DFT results

1. indium gallium zinc oxide (InGaZnO$_{4}$) in P2/m, $\mathrm{F_{O}}$, Ga and Zn ordered in rows, charge +1, on the O site with 1 Zn at 1.98 Å and 3 In at 2.15 to 2.17 Å, atom: Zn with 4 O at 1.94 to 2.15 Å and 1 F at 2.15 Å, 2.2 Å from the defect: HSE06 ΔSCF on r²SCAN geometries (remark: such values missed their lab check, which had only other elements) Zn 2p core-level shift (CLS) referenced to the ideal bulk crystal 0.58 eV